Calculated properties

- amine-functionalized monoclinic HfO2(001) (3.8 bridging NH2 per nm², 3.8 bridging OH per nm²), band of the O-H stretch of hydrogen-bonded OH bonded to three Hf (one mode per cell) at the reacting site after the step N-H* + HfCl4 → N-HfCl3* + HCl, A_cell = 1.1 nm²: r2SCAN+rVV10 (remark: the product may have lower forms) mean length of the stretching bonds 0.976 Å, Cartesian force constant between the bond's two atoms (along the bond) 41.8 eV/Å², hydrogen-bond length from H to O 2.04 Å
- polar Pca2₁ phase of HfO2 with 3.12 cat.% Y and 3.12 cat.% V, cell and ions relaxed to zero stress, single Hf30YVO64 SQS cell: HSE06 on r2SCAN+rVV10 geometries (remark: not checked against measurements) calculated band gap (counting any defect levels) 3.04 eV
- aqueous-phase scission of the tin–oxygen bond in Sn(OH)3-OSn(OH)3 (a molecular model for SnO2) by H3PO4, 4 additional explicit waters, etchant concentration 1 mol/L, via initial coordination of the entering group to the metal: LC-ωPBE-D3(BJ)/SMD//B3LYP-D4 (remark: this method missed its lab check; rough, as its top isn't a saddle; the metal has fewer neighbors than in many solids, so may react far more easily than its film; the metal may hold too few waters; ωB97M-V's barriers on metals are below measured ones; forms with a further bridge, which can be much lower, were left out) Gibbs energy barrier at 25 °C (largest rise from the reactants or any minimum reached first) 41.4 kJ/mol, log10 of the Eyring rate per bond in s⁻¹ (25 °C, 1 mol/L of etchant) 5.5
- Si–Si bond rupture in aqueous medium with NH2O⁻ as the etching species (silicon represented by the cluster SiH2F–SiH3), 3 additional explicit water molecules, 1 M etchant, associative mechanism: ωB97M-V/SMD//B3LYP-D4 (remark: this method missed its lab check) Gibbs energy of the fourth transition state relative to the separated reactants (H transfer, 25 °C) -13.7 kJ/mol, Gibbs energy of the product complex relative to the separated reactants (25 °C) -150.3 kJ/mol
- reactant complex of the gas-phase oxidative addition RhCp(CO) + PH3 → RhH(PH2)Cp(CO), total electron spin 0: ωB97X-D3(BJ) entropy at 298 K and 1 bar relative to the separated reactants -147.9 J/(mol K), total Hirshfeld charge on the first reactant's atoms -0.12 e
- rhombohedral YOF (space group R-3m), interstitial Cr, in the growth that favours it most, with chemical potentials relative to the elements of 0 eV for Cr: r2SCAN with HSE06 band edges (remark: a lower state may be missing; an unsure finite-size correction; not checked against measurements) formation energy with Fermi level at valence band top (charge +5) -7.00 eV, formation energy with Fermi level at valence band top (charge +4) -6.92 eV, formation energy with Fermi level at valence band top (charge +3) -6.36 eV
- non-crystalline SiOCN with 11 atom % H (represented by Si40O40N18C10H14), one He atom, at one cell's bottleneck, in a ring of 8 Si, 2 C, 1 N and 5 O atoms, centred 2.14 Å from the nearest atom of the undisturbed glass, closest contact He to H 2.19 Å: r2SCAN on r2SCAN+rVV10 geometries (remark: not checked against measurements; the glass is a bond-switching model) barrier to permeation (highest point of the easiest path through the glass, relative to the free gas) 0.34 eV, barrier to diffusion (highest point of the easiest path through the glass, relative to the lowest site) 0.34 eV
- rutile TiO2 (space group P42/mnm), Co on Ti's site, charge -1, spin 2, about D2h symmetry: HSE06 (remark: the ground state is unsure) net spin on all the Co atoms 3.22 electrons, net spin on all the O atoms 0.73 electrons, net spin on all the Ti atoms 0.05 electrons
- gaseous BMe2(NHMe), name: dimethyl(methylamino)borane: G0W0@ωB97X-D3(BJ)//ωB97X-D3(BJ) binding energy of occupied level 1 (counted from the highest, with levels of like energy grouped) 9.9 eV, binding energy of occupied level 2 (counted from the highest, with levels of like energy grouped) 10.9 eV, binding energy of occupied level 3 (counted from the highest, with levels of like energy grouped) 12.3 eV, binding energy of occupied level 4 (counted from the highest, with levels of like energy grouped) 13.4 eV, binding energy of occupied level 5 (counted from the highest, with levels of like energy grouped) 13.7 eV, binding energy of occupied level 6 (counted from the highest, with levels of like energy grouped) 14.0 eV
- α-aluminium oxide (space group R-3c), Tc replacing Al, total magnetic moment 2 μB for q = +2 and 3 μB for q = +1: HISS mass-weighted displacement ΔQ between the charge states (+2/+1) 1.12 amu^½ Å, largest displacement of an atom between the charge states (+2/+1) 0.13 Å
- bare Rh(111) substrate, ordered monolayer of the phosphonic acid C10H6F17O3P (R-PO(OH)2 → RPO3H* + ½ H2, R = 1H,1H,2H,2H-perfluorodecyl), coverage 3.22 molecules nm⁻², 2 per surface cell: rev-vdW-DF2 (remark: not checked against measurements) reaction energy per molecule (from the uncoated surface and the gas, negative if favourable) -1.98 eV, reaction energy per area (from the uncoated surface and the gas, negative if favourable) -6.4 eV/nm², work function of the uncoated surface 5.46 eV
- lateral Pd diffusion within the coincidence-lattice interface of Rh(111) on Ti-terminated TiN(111), domain-matched at 16:13 surface unit cells, 13.9° twist, TiN carrying strains of -0.4% and -0.4%: r2SCAN (remark: this method missed its lab check; an idealized interface; metastable, as the host can rebuild around the defect) migration barrier of the pair of substitutional Pd and a vacancy on Rh sites (along [-101]) 1.79 eV, migration barrier of the pair of substitutional Pd and a vacancy on Rh sites (along [1-21]) 1.79 eV